* cubic diamond (carbon), Br$_\text{C}$ defect: DFT (r2SCAN) shortest Br–C bond length, q = +3 1.83 Å, Br off-site displacement, q = +3 0.01 Å, shortest Br–C bond length, q = +2 1.82 Å, Br off-site displacement, q = +2 0.11 Å, shortest Br–C bond length, q = +1 1.83 Å, Br off-site displacement, q = +1 0.26 Å